M-YTaO₄ (C2/c), Mg on the Y site, on 1 of 4 sublattice sites by GGA-PBEsol => total spin magnetic moment of the cell 0.925 μB, highest spin moment of any atom 0.112 μB
trigonal ordered Sn₀.₂Si₀.₈C (P3m1), neutral Si vacancy (site 2 of 4), 30 atoms per supercell by LDA (remark: doubtful: the moment doesn't fit the electron count, so bands are partly filled on this k-mesh) => total spin magnetic moment of the cell 1.125 μB, highest spin moment of any atom 0.142 μB
orthorhombic HfSn₃O₈ (C222), N on the O site (site 3 of 3), dopant: N, 12.5% by BLYP => total spin magnetic moment of the cell 1 μB, highest spin moment of any atom 0.905 μB
sinoite (Si₂N₂O), P on the O site, on 1 of 6 sublattice sites by GGA-PBEsol => total spin magnetic moment of the cell 1 μB, highest spin moment of any atom 0.342 μB
Hf2ZrSe6 (P-3m1), I substituting for Se (site 2 of 3), 1 in 24 by PBE+D3(BJ) (remark: doubtful) => total spin magnetic moment of the cell 0.290 μB, highest spin moment of any atom 0.036 μB
rhombohedral ordered CdHf₀.₅Zr₀.₅O₃ (R3), neutral Cd vacancy (site 1 of 2), 30 atoms per supercell by GGA-PBE => total spin magnetic moment of the cell 1.982 μB, highest spin moment of any atom 0.377 μB
tetragonal ordered AlP₀.₈As₀.₂ (I-4), neutral Al on the As site, 40 atoms per supercell by GGA-PBE => total spin magnetic moment of the cell 1.999 μB, highest spin moment of any atom 0.160 μB
cubic In₂Ge₂O₇, Mg on the In site, on 1 of 8 sublattice sites by GGA-PBE (remark: doubtful) => total spin magnetic moment of the cell 1 μB
trigonal ordered In₀.₅Ga₀.₅Se₀.₇₅Te₀.₂₅ (P3m1), P on the Se site (site 3 of 3), dopant: P, 16.7% by GGA-PBE (remark: doubtful) => total spin magnetic moment of the cell 0.101 μB, highest spin moment of any atom 0.021 μB
CaF2 (Fm-3m), S substituting for F, 1 in 32 by RPBE => total spin magnetic moment of the cell 1 μB, highest spin moment of any atom 0.583 μB
rhombohedral ordered Sc₀.₇₅In₀.₂₅N (R-3m), neutral In vacancy, 32 atoms per supercell by GGA-PBEsol (remark: doubtful) => total spin magnetic moment of the cell 0.272 μB, highest spin moment of any atom 0.022 μB
AlBNP (P3m1), neutral H interstitial, 36-atom cell by PBE+D3(BJ) (remark: doubtful: the moment doesn't fit the electron count, so bands are partly filled on this k-mesh) => total spin magnetic moment of the cell 0.556 μB, highest spin moment of any atom 0.031 μB